DFT results

PBE0-D3(BJ) run on gas-phase reaction Al(iPr-amd)3 → Al(iPr-amd)2 + iPr-amd, iPr-amd: N,N'-diisopropylacetamidinato (remark: not checked against measurements) finished: bond dissociation energy at 298 K (as an enthalpy) = 454.3 kJ mol⁻¹, entropy of reaction at 298 K and 1 bar = 266 J/(mol K)
r2SCAN-D4//PBE0-D3(BJ) run on gas-phase reaction InH2(OEt) → InH(OEt) + H (remark: not checked against measurements) finished: bond dissociation energy at 298 K (as an enthalpy) = 277.4 kJ mol⁻¹
ωB97M(2)//PBE0-D3(BJ) run on gas-phase reaction Rh(MeCp)(C2H4)2 → Rh(C2H4)2 + MeCp (remark: not checked against measurements; far from the other functionals) finished: bond dissociation energy at 298 K (as an enthalpy) = 382.9 kJ mol⁻¹
ωB97M(2)//PBE0-D3(BJ) run on gas-phase reaction SiMe3(Me-amd) → SiMe2(Me-amd) + Me, Me-amd: N,N'-dimethylacetamidinato finished: bond dissociation energy at 298 K (as an enthalpy) = 356.5 kJ mol⁻¹
CCSD(T)//PBE0-D3(BJ) run on gas-phase reaction IrCp(chd) → Ir(chd) + Cp, chd: 1,3-cyclohexadiene (remark: not checked against measurements) finished: bond dissociation energy at 298 K (as an enthalpy) = 527.2 kJ mol⁻¹
CCSD(T)//PBE0-D3(BJ) run on gas-phase reaction GeHMe3 → GeHMe2 + Me finished: bond dissociation energy at 298 K (as an enthalpy) = 336.3 kJ mol⁻¹
r2SCAN-D4//PBE0-D3(BJ) run on gas-phase reaction LaCp3(AsH3) → LaCp3 + AsH3 (remark: not checked against measurements) finished: bond dissociation energy at 298 K (as an enthalpy) = 38.6 kJ mol⁻¹
PBE0-D3(BJ) run on gas-phase reaction InMe3(thf) → InMe3 + THF, thf: tetrahydrofuran (remark: this method missed its lab check) finished: bond dissociation energy at 298 K (as an enthalpy) = 51.0 kJ mol⁻¹, entropy of reaction at 298 K and 1 bar = 157 J/(mol K)
ωB97M-V//PBE0-D3(BJ) run on the gas-phase reaction PBr2 → PBr + Br finished: bond dissociation energy at 298 K (as an enthalpy) = 258.1 kJ mol⁻¹, Gibbs free energy of reaction at 298 K and 1 bar = 224 kJ mol⁻¹, Gibbs free energy of reaction at 500 K and 1 bar = 201 kJ mol⁻¹, Gibbs free energy of reaction at 700 K and 1 bar = 178 kJ mol⁻¹
PBE0-D3(BJ) run on gas-phase reaction PI → P + I finished: bond dissociation energy at 298 K (as an enthalpy) = 225.8 kJ mol⁻¹, entropy of reaction at 298 K and 1 bar = 88 J/(mol K)
ωB97M(2)//PBE0-D3(BJ) run on gas-phase reaction Ti(C5Me5)(NEtMe)3 → Ti(C5Me5)(NEtMe)2 + NEtMe (remark: not checked against measurements) finished: bond dissociation energy at 298 K (as an enthalpy) = 284.0 kJ mol⁻¹
ωB97M-V//PBE0-D3(BJ) run on the gas-phase reaction ZrCl3(acac) → ZrCl2(acac) + Cl, acac: acetylacetonato (remark: not checked against measurements) finished: bond dissociation energy at 298 K (as an enthalpy) = 418.6 kJ mol⁻¹, Gibbs free energy of reaction at 298 K and 1 bar = 383 kJ mol⁻¹, Gibbs free energy of reaction at 500 K and 1 bar = 356 kJ mol⁻¹, Gibbs free energy of reaction at 700 K and 1 bar = 330 kJ mol⁻¹